Compound & Symmetry & Method & Average Bader volume per C atom [Å³] & Average Bader volume per H atom [Å³] & Average Bader volume per O atom [Å³] & Average Bader volume per S atom [Å³] & Average Bader volume per Br atom [Å³] & Average Bader volume per Cl atom [Å³] \\
\hline
C16H12BrClO2S & P-1 & r2SCAN+rVV10 & 10.2 & 6.5 & 16.3 & 15.6 & 36.3 & 31.1 \\